DFT results

BaCuTeF (P4/nmm) was studied in the Wannier-Mott model (on r2SCAN's masses and permittivity), where its exciton Bohr radius (Wannier-Mott model) equals 13.7 Å and its exciton binding energy E<sub>b</sub> (Wannier–Mott model) equals 0.087 eV.

Within the Wannier-Mott model (on r2SCAN's masses and permittivity), Li2MgSiTe4 (I-42m) is found to have an exciton Bohr radius (Wannier-Mott model) of 10.8 Å and an exciton binding energy E<sub>b</sub> (Wannier–Mott model) of 0.118 eV.

BaTa2S4 (P2221) was studied in the Wannier-Mott model (on r2SCAN's masses and permittivity), where its exciton Bohr radius (Wannier-Mott model) equals 18.8 Å and its exciton binding energy E<sub>b</sub> (Wannier–Mott model) equals 0.035 eV.

chalcopyrite copper gallium telluride was studied in the Wannier-Mott model (on r2SCAN's masses and permittivity), where its exciton Bohr radius (Wannier-Mott model) equals 110.9 Å and its exciton binding energy E<sub>b</sub> (Wannier–Mott model) equals 0.006 eV.